First-principles data

GGA-PBE run on Ga3In2As3Sb2 (Cm) finished: mixing energy relative to In5As3Sb2 and Ga5As3Sb2 in the Cm structure = 2.338 meV/atom